DFT results

Br bound to the Sc vacancy in Al<sub>3</sub>Sc (Pm-3m) (Br coordinated by 12 Al, vacancy formation energy included, Br referenced to Br<sub>2</sub> gas and removed Sc to elemental Sc) was studied in RPBE on rescaled r2SCAN geometries (remark: not checked against measurements), where its solution energy without ZPE correction equals 3.98 eV and its energy of solution corrected for zero-point vibrations using r2SCAN frequencies equals 4.00 eV.

Within HSE06-D3(BJ) on r2SCAN+rVV10 geometries, a bilayer of HfSSe (Se-Hf-S from the bottom) on HfS2 in AbC BaC stacking (sites lettered from the bottom, anions in capitals, strained to a common lattice) (remark: not checked against measurements) is found to have a ΔV (top vacuum − bottom vacuum) of -19.7 mV.

CH<sub>3</sub>CH(CH<sub>3</sub>)NCHCHNC(CH<sub>3</sub>)CH<sub>3</sub> adsorbate on Ni<sub>2</sub>Al<sub>3</sub>(10-11), Al-terminated was studied in optB88-vdW//rev-vdW-DF2 (remark: the same calculation in rev-vdW-DF2 missed its lab check), where its E<sub>f</sub> [CH<sub>4</sub>(g)/NH<sub>3</sub>(g)/H<sub>2</sub>(g) reference] equals 4.51 eV.

gaseous Cu3(C5HF6N2)3 (C5HF6N2 has SMILES FC(F)(F)c1cc(C(F)(F)F)[n-]n1) (from the crystal, s.g. P-1, 2 f.u./primitive cell) was studied in rev-vdW-DF2, where its smallest harmonic vibrational wavenumber ν̃_min equals 9 cm^-1.

Within r2SCAN+rVV10, the reaction Si-O + H2 → Si-H + H-O of one molecule with one Si-O bond in amorphous SiO2 of low density (at one 1.63 Å bond picked for a low transition state, with the attacked Si bonded to 4 O, and the leaving O to 2 Si at an angle of 125° to the bond) (remark: this method missed its lab check on reaction energies; the glass is a bond-switching model) is found to have a free energy change of the reaction at 25 °C with every gaseous species at 1 bar of 1.47 eV, a free energy change of the reaction at 400 °C with every gaseous species at 1 bar of 1.94 eV and a free energy change of the reaction at 900 °C with every gaseous species at 1 bar of 2.57 eV.

A Zn–N defect pair (ZnGa–NO) in beta-Ga<sub>2</sub>O<sub>3</sub> (C2/m) (charge +3, at a 4-fold site of Ga and a 3-fold site of O, C1 but nearly Cs symmetry, local vibrational mode: the highest of 2) was studied in PBEsol at r2SCAN's lattice (remark: its lab check passed, but had no case like this), where its mode frequency (harmonic) equals 1008 cm^-1.

the transition state of the gas-phase abstraction Ru(cymene)(tmm) + F → Ru(cyclo[C(C(CH3)2)CHCHC(CH3)CHCH])(tmm) + HF (doublet path; cymene: p-cymene, tmm: trimethylenemethane) was studied in ωB97X-D3(BJ), where its imaginary frequency ν‡ (absolute value) equals 1340 cm^-1, its Ru–F bond length (additional bond between the reactants) equals 2.69 Å, its Ru-F Mayer bond order (extra bond between the reactants) equals 0.19, its Σq_Hirshfeld (atoms of reactant 1) equals 0.33 e and its fragment spin population of reactant 1 equals 0.91.

dissociative ionization of gaseous AsH<sub>2</sub>(NiPr<sub>2</sub>) into AsH(NiPr<sub>2</sub>) + H⁺ + 2 e⁻ by electron impact was studied in ωB97M-V//ωB97X-D3(BJ) (remark: not checked against measurements), where its thermochemical reaction threshold ΔE(0 K) equals 16.20 eV.

Within r2SCAN meta-GGA, a Ga atom (bonded to 4 O; 2.71 Å from the defect) at interstitial H (charge +1; as a hydroxyl; nearest metals In at 2.5 Å, In at 2.6 Å, In at 2.7 Å, Ga at 2.7 Å and Zn at 3.0 Å) in amorphous InGaZnO_x (In/Ga/Zn molar ratio 5/1/6) (remark: not checked against measurements; a learned potential made the glass; without the cell's charged background, about 0.2 eV higher per unit of positive charge; with the core hole its sign may differ) is found to have an initial-state Ga 1s core-level binding energy shift relative to the Ga average in the defect-free film of -0.23 eV and an initial-state contribution to the Ga 1s binding energy shift, referenced to the same atom with no defect present of 0.02 eV.

I<sub>i</sub> migration in IrSi (Pnma) (I on the Si site with that Si atom displaced, slowest direction, along [100]) was studied in r2SCAN + harmonic transition-state theory (remark: not checked against measurements; the lowest interstitial has a host atom off its site, which may take a high barrier to reach; the small cell strains the interstitial, raising its energy; the small cell strains the saddle, raising its energy; one saddle of the network is mostly a move of host atoms, with an assumed prefactor; a lower path may have been missed; most of the impurity would be trapped at vacancies, so a measured diffusivity would be lower; reaching this path from the most stable site may cost more), where its log₁₀[D(100 °C)/(m² s⁻¹)] equals -49.5, its log₁₀[D(400 °C)/(m² s⁻¹)] equals -30.4, its log₁₀[D(800 °C)/(m² s⁻¹)] equals -21.6, its effective activation energy of diffusivity, −k<sub>B</sub> d(ln D)/d(1/T), at 400 °C equals 3.17 eV and its log₁₀[D₀/(m² s⁻¹)] at 400 °C equals -6.6.

A Co atom (in C7H5CoO2; bonded to 7 C) of reacted CoCp(CO)2 (turned into C7H7CoNO2 (with NH2 from the slab, on Hf)) on aminated (001)-oriented monoclinic HfO<sub>2</sub> with surface densities of 3.8 nm⁻² for bridging NH<sub>2</sub> and 3.8 nm⁻² for bridging OH (0.95 nm⁻² coverage) was studied in r2SCAN ΔSCF on r2SCAN+rVV10 geometries (remark: its lab check passed, but had no case like this; the surface is metastable, as it has a lower form; its calibration, in a metal, may not carry over; other products may be lower; less sure for a transition metal in a compound), where its Co 2p3/2 core ionization energy (relative to the vacuum level of the surface with no adsorbate, calibrated using one experimental peak) equals 784.13 eV.

The reaction OH* + NH3 → NH2* + H2O (surface group's replacement) on hydroxylated anatase TiO<sub>2</sub>(001) with 4.7×10¹⁴ cm⁻² terminal OH groups (1.28 nm² surface cell) was studied in transition-state theory on RPBE//r2SCAN+rVV10 (remark: not checked against measurements; a barrierless path may exist; the barrier may be largely the molecule's release from another site), where its lg(r/s⁻¹) per free surface site, gas → TS, 1 Torr, 100 °C equals -15.2, its lg(r/s⁻¹) per free surface site, gas → TS, 1 Torr, 200 °C equals -11.6, its lg(r/s⁻¹) per free surface site, gas → TS, 1 Torr, 300 °C equals -9.1 and its lg(r/s⁻¹) per free surface site, gas → TS, 1 Torr, 400 °C equals -7.4.